Calculated properties

SbAuF₆ [No. 148] was studied in DFT-r2SCAN (remark: doubtful: it includes the strain energy of another functional's geometry), where its formation energy from the elements equals -1.98 eV per atom.
La2Pd4Al3Si [P-4m2] was studied in LAK (remark: doubtful: it includes the strain energy of another functional's geometry), where its formation energy from the elements equals -0.80 eV per atom.
Within DFT-PBEsol, ScAgSn₂Se₄ [No. 2] (P1̄ ordering) is found to have a formation energy from the elements of -0.71 eV per atom.
Within SevenNet-l3i5 (machine-learned potential), SrMg₂PbTe₄ [No. 10] is found to have a formation energy from the elements of -0.92 eV per atom.
Within PET-MAD-S 1.6 (machine-learned potential), CsMgF3 [Pm-3m] (started as P4/mbm) is found to have a formation energy from the elements of -3.48 eV per atom.
Ca₄ZnSe₅ [No. 166] was studied in DFT-PBEsol, where its formation energy from the elements equals -1.68 eV per atom.
CaV₃O₈ [No. 12] was studied in DFT-PBEsol, where its formation energy from the elements equals -2.59 eV per atom.
Pt₂In [No. 194] was studied in OFR2, where its formation energy from the elements equals -0.38 eV per atom.
Within DFT-r2SCAN, Ru₂CoNiAl₄ [No. 119] is found to have a formation energy from the elements of -0.70 eV per atom.
Within SCAN, CsKH₂Br₄ [No. 97] is found to have a formation energy from the elements of -1.25 eV per atom.
Within DFT-HSE06, Ni₇Co [No. 166] (remark: doubtful) is found to have a formation energy from the elements of 0.02 eV per atom.
Sr₃CaHg₄O₈ [No. 6] was studied in DFT-r2SCAN, where its formation energy from the elements equals -1.72 eV per atom.
Na₂TlPTe₄ [No. 121] was studied in DFT-PBEsol (remark: doubtful: it relaxed to a cell whose proportions differ from the given one's by over 8%), where its formation energy from the elements equals -0.29 eV per atom.
Within DFT-PBEsol, Ba3Ag3AlCd2Ge6 [F222] is found to have a formation energy from the elements of -0.40 eV per atom.
Mg₄Co₂NiZn [No. 166] was studied in DFT-r2SCAN, where its formation energy from the elements equals 0.08 eV per atom.
AgCd₂AlSe₄ [No. 121] was studied in MS2 (remark: doubtful: it includes the strain energy of another functional's geometry), where its formation energy from the elements equals -0.60 eV per atom.
Within DFT-PBEsol, Ca₂Au₆In [No. 225] is found to have a formation energy from the elements of -0.43 eV per atom.
Be₂Zn₃Se₂Te₃ [No. 160] was studied in SCAN (remark: doubtful: it includes the strain energy of another functional's geometry), where its formation energy from the elements equals -0.54 eV per atom.
WRuCoAl [Pmmm] was studied in DFT-r2SCAN, where its formation energy from the elements equals -0.24 eV per atom.
Within DFT-PBEsol, RbRhS₂ [No. 160] is found to have a formation energy from the elements of -0.81 eV per atom.
Al₅Zn [No. 51] was studied in DFT-HSE06, where its formation energy from the elements equals 0.06 eV per atom.
SnMoO₄ [No. 109] was studied in DFT-r2SCAN, where its formation energy from the elements equals -1.96 eV per atom.
Within vdW-DF2, TiTa₂W₄ [No. 12] (remark: doubtful: it includes the strain energy of another functional's geometry) is found to have a formation energy from the elements of 0.01 eV per atom.
RbCaSbI6 [P312] was studied in PET-MAD-S 1.6 (machine-learned potential), where its formation energy from the elements equals -1.33 eV per atom.
Pb₅S₂SeTe₂ [No. 107] was studied in DFT (LDA), where its formation energy from the elements equals -0.52 eV per atom.
RbFeF₆ [No. 148] was studied in DFT-HSE06 (remark: doubtful: it includes the strain energy of another functional's geometry), where its formation energy from the elements equals -2.10 eV per atom.
ordered Mo₀.₇₅W₀.₂₅O₃ [No. 8] was studied in r2SCAN+rVV10, where its formation energy from the elements equals -2.15 eV per atom.
LaSeBr [Pnma] was studied in DFT-HSE06, where its formation energy from the elements equals -2.22 eV per atom.
LiZrIrSn [No. 216] was studied in DFT-PBEsol, where its formation energy from the elements equals -0.81 eV per atom.
Within PET-OMat-S (machine-learned potential), Ta₂Pd₄Ag₃ [No. 12] is found to have a formation energy from the elements of -0.16 eV per atom.
HfTiTa2Si4 [Pmmm] was studied in DFT-PBEsol, where its formation energy from the elements equals -0.43 eV per atom.
Within MACE-MPA-0 (machine-learned potential), FeCo5 [Cmmm] is found to have a formation energy from the elements of 0.02 eV per atom.